DFT results

Calculations on Nb on Hf's site next to a vacancy of O in monoclinic HfO2 (P21/c) (charge -3, spin 1, on the O site with 3 Hf at a mean 2.08 Å, about C1 symmetry, nucleus: O with 2 Hf at 1.99 to 2.06 Å and 1 Nb at 2.10 Å, 2.1 Å from the atom with the most spin) with DD-PBE0 on HSE06 geometries (remark: the ground state is unsure) yield a ¹⁷O A_iso of 3.10 MHz, an anisotropic ¹⁷O hyperfine coupling constant b (A∥ = a + 2b) of 1.48 MHz, an electric quadrupole interaction constant eQV_zz/h of O-17 of -1.19 MHz and an atomic spin population (Voronoi partitioning) of 0.083 electrons.